Computed values

| compound | symmetry | system | method | remark | result | measured |
|---|---|---|---|---|---|---|
| tetragonal GdCuGa3(100) surface | I4mm, no. 107 | 6.1 Å thick film | r2SCAN | - | WF 4.16 eV | - |
| monoclinic NaTmS2O8(010) surface | P21/m, no. 11 | 6.9 Å thick film | PBEsol | - | average nearest-neighbor distance ⟨d_NN⟩ 1.613 Å; separation of the film's two opposite outermost atomic planes 5.820 Å; shortest interatomic distance 1.445 Å | - |
| rhombohedral Sc2Ge2Te5 | R3m, no. 160 | neutral native germanium interstitial (Ge_i), supercell size: 36 atoms, reference: pure elements | LDA | doubtful: it includes the strain energy of another functional's geometry | formation enthalpy 0.79 eV | - |
| trigonal Mn2Ga2Sn | P-3m1, no. 164 | - | PET-OMat-S (machine-learned potential) | - | volume 17.0 Å³ per atom | - |
| cubic neptunium monosulfide(110) surface | Fm-3m, no. 225 | 9.6 Å thick film | LDA | - | density of states within about 0.2 eV of the Fermi energy 3.556 states/eV per atom; degree of spin polarisation around E_F 84.23 %; highest spin moment of any atom 3.520 μB | - |
| triclinic BiSb3P4S4 | P1, no. 1 | - | HSE06+D3 | doubtful: the reference from which the result counts may be unsound | energy relative to the composition-weighted average of SbPS and BiPS in their P1 forms -2.414 meV atom⁻¹ | - |
| Ti5VRh6 | Immm | (001) surface, 12.1 Å film | BEEF-vdW | - | density of states within about 0.2 eV of the Fermi energy 0.922 states/eV per atom | - |
| monoclinic AuAsTe(010) surface | Cm, no. 8 | 4.0 Å thick film | mBEEF | doubtful: it includes the strain energy of another functional's geometry | γ_surf 0.19 J/m² | - |
| Mn6Co5Ge | Cmmm | - | PBEsol | - | bulk modulus B 205 GPa | - |
| Ba2Bi2Se5 | P-3m1 | neutral Bi-on-Se antisite (next to 6 Ba), 36-atom cell, from the pure elements | rev-vdW-DF2 | doubtful: it includes the strain energy of another functional's geometry | formation enthalpy 3.65 eV | - |
| Zr4AsN2S | P-6m2 | neutral N interstitial, 32-atom cell | r²SCAN+SOC | - | density of states within about 0.4 eV of the Fermi energy 0.376 states/eV per atom | - |
| orthorhombic cesium tetrachloroaluminate(100) surface | Pnma, no. 62 | 17.5 Å thick film | HISS | - | CBM depth below vacuum 1.24 eV | - |
| PbCdSnTe3 | Imm2 | (100) surface, 6.6 Å film | PBEsol | - | WF 4.45 eV | - |
| tetragonal CrCuAl | P4/nmm, no. 129 | neutral copper vacancy (V_Cu), supercell of 24 atoms | PBEsol | - | density of states within about 0.4 eV of the Fermi energy 0.503 states/eV per atom | - |
| FePt4Ni4 | I4/mmm | - | MACE-MPA-0 (machine-learned potential) | - | ΔE_f -0.14 eV per atom | - |
| tetragonal MgAg2SiTe4(100) surface | I-42m, no. 121 | 6.3 Å thick film | TASK | doubtful: the cells may differ in a second way, such as a distortion that only some of them made, so their differences needn't come from the stated change | VBM depth below vacuum 5.51 eV | - |
| Sn5Ge9Si2 | Cm | neutral Sn-on-Ge antisite (site 7 of 9), 48-atom cell, from the pure elements | r2SCAN | - | formation enthalpy -0.01 eV | - |
| cubic FeIr3 | Pm-3m, no. 221 | - | optB86b-vdW+SOC | doubtful | highest spin moment of any atom 0.690 μB | - |
| hexagonal MnAu3(0001) surface | P63/mmc, no. 194 | 9.4 Å thick film | optPBE-vdW | not the ground state; doubtful: it includes the strain energy of another functional's geometry | γ_surf 0.93 J/m² | - |
| Au8Al3 | R-3c | - | r2SCAN | - | lattice constant a 7.775 Å; unit cell dimension c 42.26 Å | a = 7.71, c = 41.9 Å (hexagonal axes) |
| rhombohedral RhCo2Al4 | R-3m, no. 166 | neutral rhodium vacancy (V_Rh), supercell of 28 atoms | r2SCAN | - | mean outward displacement of first-shell atoms from the defect site -0.022 Å; maximum change in position of a host atom 0.070 Å | - |
| monoclinic LiLa2ReO6 | P21/c, no. 14 | neutral oxygen vacancy (V_O) (site 2 of 3), supercell size: 40 atoms, reference: pure elements | r²SCAN+D3(BJ) | doubtful: it includes the strain energy of another functional's geometry | formation enthalpy 5.18 eV | - |
| Mg2HgZn2Te5 | Imm2 | - | PBEsol | - | harmonic average of the effective mass of holes over crystal directions 0.361 mₑ; G_VRH 15.88 GPa; Hill-averaged Young's modulus 42.34 GPa; isotropic Poisson ratio (VRH) 0.333; polycrystalline longitudinal sound velocity 3.426 km s⁻¹ | - |
| monoclinic Mn3Co7Pt2 | Pm, no. 6 | - | N12 | - | density of states within about 0.4 eV of the Fermi energy 1.591 states/eV per atom; degree of spin polarisation around E_F 39.19 %; highest spin moment of any atom 2.435 μB | - |
| trigonal MnHfSb2 | P-3m1, no. 164 | - | HSE12 | - | density of states within about 0.2 eV of the Fermi energy 0.268 states/eV per atom; degree of spin polarisation around E_F -4.81 %; highest spin moment of any atom 4.206 μB | - |
| tetragonal KScTe4 | P4/nbm, no. 125 | - | HSE06 | - | lattice constant a 6.670 Å; unit cell dimension c 8.718 Å; theoretical density 5.091 g/cm³; average nearest-neighbor distance ⟨d_NN⟩ 2.983 Å; average distance d_avg from Sc to the 8 nearest atoms 3.072 Å | - |
| trigonal HfTi3As2P2 | P3m1, no. 156 | - | HSEsol | - | calculated E_gap 0.00 eV | - |
| monoclinic MnSb4Se7 | C2/m, no. 12 | arsenic incorporated on the selenium sublattice (As_Se) (next to 1 Mn and 3 Sb), 1 in every 21 substituted | PBEsol+DMFT | not the ground state | largest local d moment surviving at long times in the paramagnet 4.744 μB; maximum instantaneous local moment of a d shell 4.772 μB | - |
| tetragonal ScZrTi2P2 | I4mm, no. 107 | - | MACE-MPA-0 (machine-learned potential) | - | min. optical phonon freq. at Γ (imag. as negative) 143.8 1/cm | - |
| tetragonal TaAu2Cu | P4/mmm, no. 123 | - | MS1 | - | density of states within about 0.2 eV of the Fermi energy 0.522 states/eV per atom; avg. Fermi velocity v_F 6.597 10⁵ m/s | - |
| InPS2Se2 | P1 | Ga substituting for In, 1 in 6 | BEEF-vdW | - | calculated widest band gap in the vicinity of the Fermi level 2.006 eV; calculated HOMO-LUMO gap 2.006 eV | - |
| tetragonal Rb2CrH5 | P4/mmm, no. 123 | cadmium incorporated on the chromium sublattice (Cd_Cr), 1 in every 4 substituted | HSE06 | not the ground state | lattice constant a 6.237 Å; unit cell dimension c 3.858 Å; average nearest-neighbor distance at the 6-coordinate dopant site 1.967 Å; relative variation of the volume per atom 3.157 % | - |